DFT results

At the transition-state theory on rev-vdW-DF2//r2SCAN+rVV10 level, the reaction O-H* + Mo(NtBu)2(NMe2)2 → O-Mo(NtBu)2(NMe2)* + HNMe2 (Mo(NtBu)2(NMe2)2 = bis(tert-butylimido)bis(dimethylamido)molybdenum) at a full inhibitor layer of ethanol (bound by EtOH + OH* → C2H5O* + H2O; 5.4 per nm²), less one molecule per cell, on non-crystalline Al2O3 with 7.2 surface OH groups per square nanometer (cell footprint 1.11 nm², gas pressure set to 10 Pa) (remark: not checked against measurements; crowded by its periodic images; from a constrained structure, not a true saddle; one patch of a glass that a learned potential made; the slab has a lower form; the top may be a constrained point on the way into the layer; with estimated vibrations) shows a log10 of the net rate per site in s⁻¹ at 150 °C, ignoring competing reactions of -24.8, a log10 of the net rate per site in s⁻¹ at 250 °C, ignoring competing reactions of -21.6 and a log10 of the net rate per site in s⁻¹ at 350 °C, ignoring competing reactions of -19.4. According to HSE06-D3(BJ)//r2SCAN+rVV10, the reaction Al(CH3)3(g) + H* → Al(CH3)2* + CH4(g) (exchange with a surface group; the molecule's C atom bonds to the surface group's H atom, and the rest of the molecule stays on the surface) at a surface P atom on H-covered GaP(001), 2×2 reconstructed (every dimer bearing a single H, lateral cell area of 1.18 nm²) (remark: not checked against measurements) has an activation energy with respect to the adsorbed reactant of 0.88 eV, an apparent activation energy (TS relative to the separated reactants) of -0.35 eV and an E_b,rev referenced to the adsorbed products of 0.96 eV. At the r2SCAN+rVV10 level, the reaction Ru(chd)(CO)3 → Ru(chd)(CO)2* + CO* (with further changes of bonds; Ru(chd)(CO)3 = tricarbonyl(1,3-cyclohexadiene)ruthenium) on bare TiSi2 (C54) (001) (1.57 nm² supercell) (remark: not checked against measurements; other bonds change too; the slab has a lower form) shows an energy of the adsorbed products relative to the separated reactants of -3.47 eV. At the r2SCAN level, O on C's site next to a vacancy of C in 4H-SiC (P63mc) (4H polytype, charge +2, on the C site with 4 Si at 1.89 Å and the C site with 4 Si at 1.88 to 1.90 Å) (remark: the vacancy's electrons may be shared out unevenly) shows a q_Bader(Si) for one atom 1.5 Å from the defect center of 1.15 e, a q_Bader(Si) for one atom 2.0 Å from the defect center of 2.81 e, a Si Bader charge (mean of 2 atoms, 2.5 Å from defect centre) of 2.23 e, a C Bader charge (mean of 2 atoms, 2.6 Å from defect centre) of -2.73 e, a C Bader charge (mean of 2 atoms, 2.7 Å from defect centre) of -2.64 e and a Si Bader charge (mean of 2 atoms, 3.0 Å from defect centre) of 2.80 e. According to HSE06-D3(BJ)//r2SCAN+rVV10, a neutral In atom on Ga's site in H-terminated GaN(0001)-(2×2) with N adatoms (1.05 nm² surface cell) (remark: r2SCAN+rVV10 missed its lab check) has a segregation energy from the fifth atomic layer to the top atomic layer (a covered site) (negative if favourable) of -0.19 eV, a segregation energy from the fifth atomic layer to the top atomic layer (a site that bears an adatom) (negative if favourable) of -0.67 eV and a fifth-to-third atomic layer segregation energy ΔE_seg (negative when energetically favored) of -0.69 eV. According to rev-vdW-DF2//r2SCAN+rVV10, the etch step (*N)2(*NH)SiF + H2O(g) → (*N)2SiF(OH)···*NH2 (H2O adding across the Si-N back bond (to *NH); biaxially strained by -4%) on β-Si3N4(0001) with 6.0 NH2 and 6.0 NH per nm² (1.38 nm² cell) (remark: r2SCAN+rVV10 missed its lab check on barriers) has a reaction barrier measured from the adsorbed initial state of 1.85 eV, an E(TS) − E(separated reactants) of 1.42 eV and an energy barrier for the reverse reaction of 0.73 eV. According to r2SCAN with HSE06 band edges, F at an interstitial site in monoclinic ZrO2 (P21/c, #14) (best-case growth conditions for incorporation, μ_F = -2.81 eV with the elemental standard state as zero) (remark: a lower state may be missing; the guest may have taken a host atom's site; not checked against measurements) has an E_form at the VBM (q = +3) of -0.99 eV and an E_form at the VBM (q = +1) of 0.41 eV. At the ωB97M-V/SMD//B3LYP-D4 with no outer waters level, aqueous [CrF6]³⁻ (octahedral, quartet) shows a HOMO energy of -9.052 eV, a LUMO energy level (E_LUMO, potentially a diffuse state) of 1.173 eV, a continuum solvation energy of -1922.2 kJ mol⁻¹ and a dipole moment about the center of mass of 0.00 D. According to transition-state theory on r2SCAN+rVV10, SnCl4 adsorbed on unpassivated, adsorbate-free p(2x2) Si(100) with asymmetric surface dimers (1.18 nm² supercell) (remark: a lower, reacted state exists) has an Arrhenius E_a for molecular desorption at 250 °C of 0.37 eV, a lg(A/s⁻¹) for desorption of the undissociated molecule, T = 250 °C of 15.6, a log10[k_des,mol (s⁻¹)] at 150 °C of 11.2, a log10[k_des,mol (s⁻¹)] at 250 °C of 12.1, a log10[k_des,mol (s⁻¹)] at 350 °C of 12.6 and a log10[k_des,mol (s⁻¹)] at 450 °C of 13.0. At the ωB97X-D3(BJ) level, gaseous SnCl2(NMe3)⁺ (doublet, cation of: dichloro(trimethylamine)tin) shows a r(Sn-Cl) (center to ligand) of 2.287 angstrom, a R_Sn–N of 2.227 angstrom, a bond angle ∠(Cl–Sn–Cl) of 112 ° and a ∠Cl–Sn–N of 100 °. According to r2SCAN+rVV10, acetic acid adsorbed on bare β-Mo2N(001) (molecular adsorption, coverage 0.69 nm⁻²) (remark: the surface is metastable, as it has a lower form) has a d_min(C_ads-Mo_surf) of 2.27 angstrom, a d_min(O_ads-Mo_surf) of 2.18 angstrom, a largest C-O bond length change, adsorbed minus free molecule of 0.203 angstrom, a largest Δr(C–C) upon adsorption of 0.017 angstrom and a largest C-H bond length change, adsorbed minus free molecule of 0.008 angstrom. According to PBE0-D3(BJ), gaseous Ta(NtBu)F3 has a μ of 1.39 D, a HOMO level of -7.77 eV, a calculated HOMO–LUMO gap of 6.98 eV, a zero point energy of 349.2 kJ mol⁻¹, a S⦵(298 K) of 450 J/(mol K) and a calculated harmonic wavenumber of the strongest IR absorption band of 674 1/cm.